First-principles data

crystal, system, functional, remark, "relative energy of the parent bulk polymorph, referenced to bulk monoclinic P21/c [meV per cation]"
isolated HfO2(101) slab of 6 cation layers cleaved from the bulk polar orthorhombic Pmn21 phase, "orientation given for a 3.4 × 5.1 × 3.8 Å bulk cell, uncapped, face labels follow the film's initial, as-cut polarization", HSE06 on r2SCAN+rVV10 geometries, not checked against measurements, 135.6